DFT results

[r2SCAN meta-GGA] orthorhombic Y₃WB₇ (yttrium tungsten boride) (Cmcm) (remark: metallic, and in good metals electrons carry most of the heat): ratio of bulk modulus to shear modulus = 1.13, longitudinal acoustic velocity = 7.63 km s⁻¹, transverse elastic wave velocity vt = 4.86 km s⁻¹, Debye velocity = 5.34 km s⁻¹, θ_Debye = 696 K, minimal lattice thermal conductivity (k_min) = 1.8 W/(m·K)
[r2SCAN+rVV10] orthorhombic FeOTe (Pmma): DOS at the Fermi level = 0.56 per eV per atom
[r2SCAN meta-GGA] monoclinic Pr₂AlGe₆ (praseodymium aluminum germanide) (C2/m): bulk elastic modulus = 78 GPa
[r2SCAN+U+rVV10] trigonal CsKMoBr₆ (cesium potassium molybdenum bromide) (P312): Br 4p orbital occupancy per atom = 5.5, occupied Br 4p band center relative to the valence band maximum = -1.30 eV
[r2SCAN meta-GGA] monoclinic NiZn₂Si₂ (nickel zinc silicide) (C2/m): reflectance (λ = 450 nm) = 60 %, reflectance (λ = 550 nm) = 60 %, reflectance (λ = 633 nm) = 56 %, reflectance (λ = 650 nm) = 56 %
[r2SCAN meta-GGA] monoclinic Sc₃MnSi₃ (scandium manganese silicide) (C2/m): bulk elastic modulus = 102 GPa
[r2SCAN+rVV10] orthorhombic ZrCuKTe₂S (Cmcm): electric field gradient Vzz at K = 1.04 ×10²¹ V/m², ηQ(K) = 0.40, absolute value of the nuclear quadrupole coupling constant of potassium = 1.52 MHz, highest K NQR frequency = 0.779 MHz, electric field gradient Vzz at Cu = 2.84 ×10²¹ V/m², ηQ(Cu) = 0.91
[r2SCAN meta-GGA] tetragonal intermetallic SrMgAu₂In (I-4m2): ħω_p (intraband, unscreened) = 5.55 eV, lowest bare plasma energy over all polarisations = 5.09 eV, lowest plasmon frequency = 8.21 eV, plasmonic figure of merit −ε′/ε″ at 633 nm = 1.8, opaque-surface solar absorptance α_sol = 28 %, fraction of daylight transmitted by a 10-nm-thick film = 44 %